| formula | symmetry | system | method | density of states within about 0.2 eV of the Fermi level [states/eV per atom] |
|---|---|---|---|---|
| WMoC | #14 | (0 0 1) face, 12.1 Å thick | PBEsol | 0.578 |